Simulation summary

compound	symmetry	case	theory	remark	result
4H-silicon carbide	-	Al substituting for Si neighboring a C-on-Si antisite (Al_Si–C_Si), in its lowest form at each charge	HSE06	not checked against measurements	(0/-1) level relative to the valence band maximum 0.44 eV; pressure coefficient of ε(0/-1) − EV 0 meV/GPa; linear pressure coefficient of E_CBM − ε(0/-1) 2 meV/GPa
α-alumina	-	Zn substituting for Al neighboring the H interstitial (Zn_Al–H_i), net spin 0 μB at charge 0 and 1 μB at charge -1, in a metastable form at charge 0	HISS	one charge is never the lowest (negative U); such values missed their lab check	vertical optical transition energy for electron ionization at q = -1 6.92 eV; Eem^vert (h⁺ capture, initial q = -1) 2.53 eV
bare TiN(100) surface	-	O atom (in CH3O; bonded to C, and to Ti of the surface) of the adsorbed product of the step MeOH → OMe* + H* (MeOH dissociates at a bond to H), coverage 0.86 per nm²	RPBE ΔSCF on r²SCAN+rVV10 geometries	its lab check passed, but had no case like this; the program warned about the relaxation's electronic state; the product may have lower forms	EB(O 1s) (EF = 0, calibrated to one experimental line) 531.14 eV
bixbyite-structure Y2O3(111) fluorinated to 3.1 F per nm²	-	reaction Y* + 3 F* + pyridine(g) → Y vacancy + YF3(py)(g) (py = pyridine) at a top Y atom (originally bonded to 3 O and 3 F), 1.94 nm² cell	RPBE//r²SCAN+rVV10	not checked against measurements	total reaction energy per atom removed 4.93 eV
hydroxylated monoclinic ZrO2(001) (7.5 nm⁻² bridging OH)	-	etch step *Zr + *OH + HF(g) + H2O(g) → *Zr-F + H2O(g) + H2O(g) (HF turning OH into H2O, with H2O as the proton's relay), 1.07 nm² cell	r²SCAN+rVV10	-	change in zero-point energy from the adsorbed reactant to the transition state -0.03 eV; change in zero-point energy from the separated reactants to the transition state 0.13 eV; ZPE correction to the coadsorption energy of both molecules before reaction 0.16 eV; ZPE(separated products) − ZPE(separated reactants) 0.00 eV
H3PO4 attack on a Ge(OH)3-OSiH3 cluster representing oxidized SiGe with Ge–O bond rupture in aqueous medium	-	4 further explicit waters, etchant at 1 mol/L, associative path	PBE0-D3(BJ)/SMD//B3LYP-D4	this method missed its lab check	ΔG(separated reactants → reactant complex) at 25 °C 16.9 kJ/mol; relative Gibbs energy of TS1 (Ge-O formation, 25 °C, separated reactants taken as zero) 35.0 kJ/mol; free energy of intermediate 1 (adduct) at 25 °C with respect to the separated reactants 19.6 kJ/mol; Gibbs free energy change from the isolated reactants to the second transition state (hydrogen transfer) at 25 °C 35.1 kJ/mol; relative free energy at 25 °C of the adduct formed as the second intermediate, with the sum of the isolated reactants set to zero 45.6 kJ/mol; Gibbs free energy of TS3 (Ge-O bond cleavage) relative to the separated reactants at 25 °C 44.2 kJ/mol
wurtzite aluminum nitride	P63mc	Be substituting for Al neighboring a vacancy on the N sublattice (Be_Al–V_N), net spin 0 μB at charge +2 and 1 μB at charge +1	HISS	such values missed their lab check	spectral width of the emission at T = 0 K (e⁻ capture, initial q = +2) 0.57 eV
amorphous GaZnO_x (Ga/Zn = 2/1)	-	Ga atom (bonded to 4 O; 2.96 Å from the defect) at interstitial H (charge -1; as H on metal; nearest metals Ga at 1.6 Å, Ga at 2.5 Å, Ga at 2.9 Å, Ga at 3.0 Å and Ga at 3.2 Å)	r2SCAN	not checked against measurements; a learned potential made the glass; usually not the lowest form at this charge; without the cell's charged background, about 0.2 eV higher per unit of positive charge; with the core hole its sign may differ	initial-state contribution to the Ga 1s binding energy shift from the average over Ga atoms in the defect-free film 0.34 eV; change in the atom's initial-state Ga 1s binding energy on introducing the defect 0.03 eV
HZO (HfZrO4)	Pc	La substituting for Zr neighboring W substituting for Hf (La_Zr–W_Hf), polar orthorhombic phase, Hf and Zr in alternate (001) planes, charge 0, spin 1/2, about C1 symmetry, nucleus: W with 7 O at 1.85 to 2.28 Å, part of the defect and with the most spin	PBEsol on HSE06 geometries	transition-metal guests' couplings missed their lab check; much of the isotropic part may be the PAW potential's error; the PAW potential made test molecules' isotropic parts too large; the orbital term is left out, and may be large; the isotropic part lacks core polarization	isotropic component of the ¹⁸³W hyperfine interaction -111 MHz
bare GaN(10-10)	-	surface Ga atom (bonded to 3 N, and to O of the adsorbate; level with the adsorbate-free surface's top heavy atom; Ga-N 1.91 to 1.98 Å, Ga-adsorbate O 1.87 Å) beside reacted hexafluoroacetylacetone (enol) (split into C5HF6O2 (on Ga and N) and H (on N)), coverage 1.01 per nm²	PBEsol ΔSCF on r²SCAN+rVV10 geometries	its lab check passed, but had no case like this; its calibration, in a metal, may not carry over; other products may be lower	Ga 2p3/2 core-level binding energy (CLBE, from the surface's pre-adsorption vacuum level, aligned to one measured peak) 1122.20 eV
diamond-cubic germanium	-	Na on a lattice site (Na_Ge), charge -3, Na relaxed off the site, like an interstitial beside a vacancy	PBEsol	from a small supercell, whose images affect the defect strongly; the host's gap nearly or wholly closes in this functional; rough, as an atom is too loosely held to be harmonic; sensitive to a small gap between the defect's levels	radial force constant for the shortest Na–Ge contact (counting Ge atoms neighbouring Na or its unrelaxed site) 2.4 eV/Å²; Na–Ge stretching force constant for the 2nd nearest Ge atom among the neighbors of Na and of its initial site 2.7 eV/Å²; stretching constant k(Na–Ge) for the 3rd–4th nearest Ge among atoms neighboring Na or its starting site 2.1 eV/Å²; stretching constant k(Na–Ge) for the 5th–6th nearest Ge among atoms neighboring Na or its starting site 0.7 eV/Å²; Na–Ge stretching force constant for the 7th nearest Ge among the neighbors of Na and of its initial site 0.6 eV/Å²
platinum in place of an ruthenium atom in amorphous Ru72B28	-	mean over sites	RPBE on r²SCAN geometries	not checked against measurements; a learned potential made the glass; sites were chosen for an easy hop of the host's atom	activation barrier for a jump into an adjacent vacant Ru site 0.54 eV
wurtzite Al0.67Sc0.33N with Ca on 8.33% of the cation sites and Si on 8.33% of the cation sites	-	stress-free, one quasi-random Al24Sc16Si4Ca4N48 cell, lowest unconstrained path found for polarization reversal in 48 formula units	r2SCAN	not checked against measurements	ΔEsw (switching barrier) 57.5 meV per formula unit
boron in place of an tantalum atom in amorphous Ta40W35Si25	-	mean over sites	PBEsol on r²SCAN geometries	not checked against measurements; a learned potential made the glass; some hops differ from the host atom's; only 1 site gave a value; sites were chosen for an easy hop of the host's atom	defect-pair binding energy with a neighbouring V_Ta (positive: attractive, negative: repulsive) -0.18 eV; activation energy of the vacancy hop relative to that of Ta itself (difference in barriers minus vacancy binding) -0.44 eV
amorphous-state GaF3	-	ligand transfer F* + Hacac → acac* + HF, which hands acac to a top Ga atom (originally bonded to 5 F), 1.39 nm² cell	transition-state theory on rev-vdW-DF2//r²SCAN+rVV10	r2SCAN+rVV10 missed its lab check on barriers; a lower path may exist; one site of one small amorphous model; the products lie above the transition state	log10 k (k in s⁻¹) at 150 °C, starting from the adsorbed state 3.1; log10 k (k in s⁻¹) at 250 °C, starting from the adsorbed state 4.9; log10 k (k in s⁻¹) at 350 °C, starting from the adsorbed state 6.2
OH-terminated Si(111) (one OH per top-layer Si)	-	etch step (*Si)3Si(OH) + HBr(g) → (*Si)3SiBr + H2O(g) (HBr replacing OH), 1.15 nm² cell	HSE06-D3(BJ)//r²SCAN+rVV10 with a ωB97M-V cluster correction	r2SCAN+rVV10 missed its lab check on barriers; a higher saddle may lie on the way; the saddle covers only a later part of the step	Ea (from the adsorbed state) 0.54 eV
amorphous In-Ga-Zn oxide (In:Ga:Zn = 1:2:1)	-	O atom (of a hydroxyl; neighbours Ga at 2.03 Å (which has 5 O), Zn at 2.04 Å (4 O), In at 2.16 Å (6 O); H at 0.994 Å; 0.99 Å from the defect) at interstitial H (charge +1; as a hydroxyl; nearest metals Zn at 2.4 Å, Ga at 2.5 Å, In at 2.7 Å, Zn at 2.8 Å and Zn at 2.9 Å)	LAK with a full core hole on r²SCAN geometries	such values missed their lab check; a learned potential made the glass	O K-edge onset energy relative to that of the same atom in the defect-free cell 1.93 eV; centre-of-gravity shift of the O K-edge absorption spectrum with respect to the same atom in the defect-free cell 0.82 eV
Al3Ru2	I4/mmm	Be diffusing by the vacancy mechanism, on Ru's site, paired with a vacancy of Ru	optB86b-vdW on r²SCAN geometries	not checked against measurements; activation energies built on it missed their lab check	barrier to migration parallel to the (001) plane 2.96 eV; upper limit on the migration energy for diffusion in all three dimensions 5.24 eV; peak energy of the highest impurity–vacancy exchange step, measured from the most strongly bound impurity–vacancy pair 2.96 eV
amorphous GaZnO_x (Ga/Zn = 5/1)	-	O atom (of those within 4 Å) whose 1s level changes most at an O vacancy (charge 0)	r2SCAN	such values missed their lab check; a learned potential made the glass; some sites include a lasting rearrangement of the glass	⟨abs(C_Q)⟩ of ¹⁷O over 7 sites bonded to 3 Ga 4.96 MHz; site-averaged magnitude of C_Q for ¹⁷O coordinated to 3 Ga and 1 Zn (3 sites) 2.10 MHz
(100)-oriented β-ZrF4 surface	-	ligand transfer F* + SiCl4 → Cl* + SiFCl3, which hands Cl to a top Zr atom (originally bonded to 6 F; already with 2 Cl in place of as many F), 1.54 nm² cell	rev-vdW-DF2//r²SCAN+rVV10	not checked against measurements	energy of adsorption before the reaction step (negative if bound) -0.41 eV; ΔE from separated reactants to adsorbed products, prior to desorption 0.42 eV
hafnium silicate (HfSiO4)	I41/amd	B substituting for Si neighboring P substituting for Si (B_Si–P_Si), in its lowest form at each charge	DD-r²SCAN	not checked against measurements	lowest eigenvalue of the elastic dipole tensor in charge state 0 (positive for lattice expansion) -21.1 eV; middle principal value of the elastic dipole tensor Pij at q = 0 (positive = expands the crystal) -11.1 eV; largest principal value of the elastic dipole tensor in charge state 0 (positive for lattice expansion) -10.8 eV
rutile titanium dioxide	P42/mnm	Os substituting for Ti (Os_Ti), charge +2, spin 1, about C2h symmetry, nucleus: Os with 6 O at 1.87 to 1.95 Å, part of the defect and with the most spin	DD-PBE0 on HSE06 geometries	-	integrated spin magnetization in the atom's Voronoi volume 1.263 electrons
amorphous InGaZnO_x (In/Ga/Zn molar ratio 2/3/1)	-	Ga atom (bonded to 5 O; 3.09 Å from the defect) at an O vacancy (charge +2; the missing O was bonded to 2 In and 1 Ga; nearest metals In at 2.1 Å, In at 2.4 Å, Ga at 2.8 Å, Ga at 3.1 Å and Zn at 3.3 Å)	LAK on r²SCAN geometries	such values missed their lab check; a learned potential made the glass; includes a lasting rearrangement of the glass	⁷¹Ga C_Q 10.1 MHz
cleavage of SiCl4* into SiCl3* + Cl* on a Mo3Si(110) slab terminated by Si and pre-covered by 3.0 CO per nm²	-	1.35 nm² cell	optB88-vdW//rev-vdW-DF2	the same calculation in rev-vdW-DF2 missed its lab check on clean surfaces' barriers; any barrier to entering the layer is left out; DFT didn't follow the whole path	TS energy vs. gas-phase reactant -0.19 eV
a single Al adatom on Rh(111) under 3% of biaxial compression	-	-	PBEsol	-	nearest-neighbour distance to Rh at the preferred adsorption site 2.41 angstrom; adatom height at the lowest-energy site, relative to the outermost atom of the clean surface 1.89 angstrom; q_Bader at the most stable adsorption site 1.22 e; abs(μ_spin) on the adatom (Hirshfeld, lowest site) 0.00 Bohr magnetons; energy cost of moving from the fcc to the hcp hollow -0.040 eV
bare Co(0001)	-	C atom (in CH3; bonded to 3 H, and to 3 Co of the surface) of the adsorbed product of the step NMe2* → NMe* + CH3* (earlier: NMe2 is adsorbed alone), coverage 1.19 per nm²	r²SCAN ΔSCF on r²SCAN+rVV10 geometries	its lab check passed, but had no case like this; the product may have lower forms	EB(C 1s) (EF = 0, calibrated to one experimental line) 283.80 eV
glassy In2O3	-	In atom (bonded to 6 O; to 5 O without the defect; 2.61 Å from the defect) at an O vacancy holding two H (charge +2; as one H on metal and a hydroxyl; the missing O was bonded to 4 In; nearest metals In at 2.1 Å, In at 2.1 Å, In at 2.4 Å, In at 2.6 Å and In at 3.5 Å)	HSE06 on r²SCAN geometries	such values missed their lab check, which had only other elements; a learned potential made the glass	¹¹⁵In quadrupolar coupling constant C_Q -301 MHz
saddle point for the gas-phase SiH(CH3)3 + PH3 → CH3Si(CH3)2PH2 + H2 protonolysis reaction	-	singlet path	ωB97X-D3(BJ)	-	forming H–H bond length 1.26 angstrom; Mayer BO (H-H, forming) 0.24
interstitial Ti in a-SiCN:H with 21 at.% H	-	mean over cells' lowest sites	DD-PBE0 on r²SCAN geometries	not checked against measurements; the glass is a bond-switching model; the guest binds to a flaw of the glass in some cells	(+4/+2) level relative to the valence band maximum 0.18 eV; (+2/+1) level relative to the valence band maximum 1.60 eV; (+1/0) level relative to the valence band maximum 1.68 eV
hydroxylated (010) surface of β-Ga2O3 with OH densities of 5.8 nm⁻² (terminal) and 5.8 nm⁻² (bridging)	-	surface Ga atom (bonded to 4 O, and to O of the adsorbate; 1.9 Å below the adsorbate-free surface's top heavy atom) beside the adsorbed product of the step OH* + H2O2 → OOH* + H2O, coverage 0.73 per nm²	HSE06 ΔSCF on r²SCAN+rVV10 geometries	its lab check passed, but had no case like this; the product may have lower forms	ΔBE(Ga 2p3/2) vs. the substrate peak 0.06 eV
Ge4SeS3	P-1	Gd on Ge's site, an ordered alloy, on the 2i site with 3 S neighbours at a mean 2.44 Å	HSE06	-	closest gadolinium–sulfur distance, charge state +1 2.75 angstrom; off-centre displacement of the Gd atom at charge +1 0.49 angstrom
extra hydrogen atom in an interstitial position near the SiO2/SiC(11-20) boundary (4H polytype)	-	6.8 Å into the 4H-SiC from interface 1, bonded to 1 C + 1 Si at charge +1, bonded to 4 Si at charge -1	HISS	one site in one model; shallow levels aren't counted; its depth differs with its charge	equilibrium charge state for EF = E_VBM of 4H-SiC 1 e; stable defect charge in the n-type limit (EF = E_CBM) of 4H-SiC -1 e